Calculated properties

tetragonal ordered Ga0.6In0.4Bi (#119), under biaxial strain of +2.4% in the (100) plane
functional: PET-OMat-S (machine-learned potential)
lowest optical phonon at the zone centre (negative if imaginary): 24.12 cm⁻¹

trigonal CsO8S2Sc (#164)
functional: r2SCAN+D3(BJ)-ATM
lowest optical phonon at the zone centre (negative if imaginary): -86.92 cm⁻¹
mean electronic relative permittivity: 2.506
long-wavelength refractive index (mean over directions): 1.583
birefringence (extraordinary less ordinary index): -0.037
experiment: CsO8S2Sc (trigonal, anhydrous alum type, P321): refractive index 1.56 (single crystal, at 589 nm, in the basal plane)